First-principles data

## Ti2Al5NaO12 [Pbam]
r2SCANh results
magnetization M: 0.00 μB/atom

## Hg2P3Cl [C2/c]
r2SCAN+rVV10 results
D_calc: 6.71 g/cm3
E_compound − E_competing phases: -45 meV per atom
cohesive energy: 2.55 eV atom⁻¹